Calculated properties

r²SCAN run on SmScSi [I4/mmm, #139] finished: rms displacement along one axis at 0 K (Sm) = 0.035 Å, rms displacement along one axis at 0 K (Sc) = 0.049 Å, rms displacement along one axis at 0 K (Si) = 0.052 Å
r²SCAN+rVV10 run on Ag₂InAlSe₄ [I4̄, #82] finished: rms displacement along one axis at 0 K (Ag) = 0.057 Å, rms displacement along one axis at 0 K (In) = 0.044 Å, rms displacement along one axis at 0 K (Al) = 0.054 Å, rms displacement along one axis at 0 K (Se) = 0.047 Å
r²SCAN run on CuMn₃Sn₂S₈ [R3m, #160] finished: rms displacement along one axis at 0 K (Cu) = 0.050 Å, rms displacement along one axis at 0 K (Mn) = 0.050 Å, rms displacement along one axis at 0 K (Sn) = 0.039 Å, rms displacement along one axis at 0 K (S) = 0.053 Å
r²SCAN+rVV10 run on PtSeS [P3m1] finished: rms displacement along one axis at 0 K (Pt) = 0.028 Å, rms displacement along one axis at 0 K (Se) = 0.037 Å, rms displacement along one axis at 0 K (S) = 0.046 Å
r²SCAN run on LaAg₃S₃ [R3̄, #148] finished: rms displacement along one axis at 0 K (Ag) = 0.053 Å, rms displacement along one axis at 0 K (La) = 0.037 Å, rms displacement along one axis at 0 K (S) = 0.054 Å
r²SCAN+U run on AgNiAuO₄ [Imma, #74] finished: rms displacement along one axis at 0 K (Ag) = 0.044 Å, rms displacement along one axis at 0 K (Ni) = 0.040 Å, rms displacement along one axis at 0 K (Au) = 0.028 Å, rms displacement along one axis at 0 K (O) = 0.057 Å
r²SCAN run on Mg₂SiSe₄ [Pnma, #62] finished: rms displacement along one axis at 0 K (Mg) = 0.063 Å, rms displacement along one axis at 0 K (Si) = 0.048 Å, rms displacement along one axis at 0 K (Se) = 0.044 Å
r²SCAN run on Pr₃Si₂S₈I [C2/c, #15] finished: rms displacement along one axis at 0 K (Pr) = 0.038 Å, rms displacement along one axis at 0 K (Si) = 0.048 Å, rms displacement along one axis at 0 K (S) = 0.053 Å, rms displacement along one axis at 0 K (I) = 0.048 Å
r²SCAN run on matlockite-type praseodymium oxide chloride finished: rms displacement along one axis at 0 K (Pr) = 0.032 Å, rms displacement along one axis at 0 K (O) = 0.054 Å, rms displacement along one axis at 0 K (Cl) = 0.058 Å
r²SCAN+U run on KNiAsO₄ [R3̄, #148] finished: rms displacement along one axis at 0 K (K) = 0.060 Å, rms displacement along one axis at 0 K (Ni) = 0.040 Å, rms displacement along one axis at 0 K (As) = 0.035 Å, rms displacement along one axis at 0 K (O) = 0.058 Å
r²SCAN run on 6H-zinc monoselenide finished: rms displacement along one axis at 0 K (Zn) = 0.048 Å, rms displacement along one axis at 0 K (Se) = 0.042 Å
r²SCAN run on BaCdAsF [P4/nmm, #129] finished: rms displacement along one axis at 0 K (Ba) = 0.039 Å, rms displacement along one axis at 0 K (Cd) = 0.043 Å, rms displacement along one axis at 0 K (As) = 0.044 Å, rms displacement along one axis at 0 K (F) = 0.067 Å
r²SCAN run on LaPd2Si2 [I4/mmm] finished: rms displacement along one axis at 0 K (La) = 0.034 Å, rms displacement along one axis at 0 K (Pd) = 0.040 Å, rms displacement along one axis at 0 K (Si) = 0.050 Å
r²SCAN+rVV10 run on RbTbS2 [R-3m] finished: rms displacement along one axis at 0 K (Rb) = 0.050 Å, rms displacement along one axis at 0 K (Tb) = 0.035 Å, rms displacement along one axis at 0 K (S) = 0.052 Å
r²SCAN run on NaDyPd₆O₈ [Pm3̄, #200] finished: rms displacement along one axis at 0 K (Na) = 0.068 Å, rms displacement along one axis at 0 K (Dy) = 0.032 Å, rms displacement along one axis at 0 K (Pd) = 0.031 Å, rms displacement along one axis at 0 K (O) = 0.053 Å
r²SCAN run on Mg₃BN₃ (magnesium boronitride) [P6₃/m, #176] finished: rms displacement along one axis at 0 K (Mg) = 0.050 Å, rms displacement along one axis at 0 K (B) = 0.051 Å, rms displacement along one axis at 0 K (N) = 0.051 Å
r²SCAN+U run on Ba₃Fe₂WO₉ [P3̄m1, #164] finished: rms displacement along one axis at 0 K (Ba) = 0.034 Å, rms displacement along one axis at 0 K (Fe) = 0.040 Å, rms displacement along one axis at 0 K (W) = 0.026 Å, rms displacement along one axis at 0 K (O) = 0.057 Å
r²SCAN+U run on BaY2NiO5 [Immm] finished: rms displacement along one axis at 0 K (Ba) = 0.039 Å, rms displacement along one axis at 0 K (Y) = 0.034 Å, rms displacement along one axis at 0 K (Ni) = 0.040 Å, rms displacement along one axis at 0 K (O) = 0.060 Å
r²SCAN run on γ-LiAlSiO₄ finished: rms displacement along one axis at 0 K (Li) = 0.085 Å, rms displacement along one axis at 0 K (Al) = 0.044 Å, rms displacement along one axis at 0 K (Si) = 0.042 Å, rms displacement along one axis at 0 K (O) = 0.057 Å
r²SCAN run on AuGa₂ [Fm3̄m, #225] finished: rms displacement along one axis at 0 K (Au) = 0.037 Å, rms displacement along one axis at 0 K (Ga) = 0.047 Å
r²SCAN run on ErCu2Ge2 [I4/mmm] finished: rms displacement along one axis at 0 K (Er) = 0.035 Å, rms displacement along one axis at 0 K (Cu) = 0.046 Å, rms displacement along one axis at 0 K (Ge) = 0.040 Å
r²SCAN run on Zr₅Sn₃Si [P6₃/mcm, #193] finished: rms displacement along one axis at 0 K (Zr) = 0.037 Å, rms displacement along one axis at 0 K (Sn) = 0.035 Å, rms displacement along one axis at 0 K (Si) = 0.049 Å
r²SCAN run on Ta₅N₆ [P6₃/mcm, #193] finished: rms displacement along one axis at 0 K (Ta) = 0.026 Å, rms displacement along one axis at 0 K (N) = 0.048 Å
r²SCAN run on GaBF4 [Pnma] finished: rms displacement along one axis at 0 K (Ga) = 0.068 Å, rms displacement along one axis at 0 K (B) = 0.067 Å, rms displacement along one axis at 0 K (F) = 0.086 Å
r²SCAN+U run on CsNi2F6 [Fd-3m] finished: rms displacement along one axis at 0 K (Cs) = 0.052 Å, rms displacement along one axis at 0 K (Ni) = 0.038 Å, rms displacement along one axis at 0 K (F) = 0.067 Å
r²SCAN+rVV10 run on ZnInGaSe₄ [I4̄, #82] finished: rms displacement along one axis at 0 K (Zn) = 0.049 Å, rms displacement along one axis at 0 K (In) = 0.041 Å, rms displacement along one axis at 0 K (Ga) = 0.044 Å, rms displacement along one axis at 0 K (Se) = 0.043 Å
r²SCAN run on LaRh3B2 [P6/mmm] finished: rms displacement along one axis at 0 K (La) = 0.037 Å, rms displacement along one axis at 0 K (Rh) = 0.036 Å, rms displacement along one axis at 0 K (B) = 0.064 Å
r²SCAN+U run on La₂NiSnO₆ [P2₁/c, #14] finished: rms displacement along one axis at 0 K (La) = 0.034 Å, rms displacement along one axis at 0 K (Ni) = 0.039 Å, rms displacement along one axis at 0 K (Sn) = 0.029 Å, rms displacement along one axis at 0 K (O) = 0.058 Å
r²SCAN run on SrCrO₄ (strontium chromate(VI)) [P2₁/c, #14] finished: rms displacement along one axis at 0 K (Sr) = 0.043 Å, rms displacement along one axis at 0 K (Cr) = 0.041 Å, rms displacement along one axis at 0 K (O) = 0.067 Å
r²SCAN run on Cs2HPO4·2H2O [P21/c] finished: rms displacement along one axis at 0 K (Cs) = 0.050 Å, rms displacement along one axis at 0 K (H) = 0.134 Å, rms displacement along one axis at 0 K (P) = 0.050 Å, rms displacement along one axis at 0 K (O) = 0.076 Å
r²SCAN run on SrMgZnF6 [P-31c] finished: rms displacement along one axis at 0 K (Sr) = 0.043 Å, rms displacement along one axis at 0 K (Mg) = 0.052 Å, rms displacement along one axis at 0 K (Zn) = 0.044 Å, rms displacement along one axis at 0 K (F) = 0.066 Å
r²SCAN run on Gd₃FeAlS₇ [P6₃, #173] finished: rms displacement along one axis at 0 K (Gd) = 0.037 Å, rms displacement along one axis at 0 K (Fe) = 0.051 Å, rms displacement along one axis at 0 K (Al) = 0.050 Å, rms displacement along one axis at 0 K (S) = 0.051 Å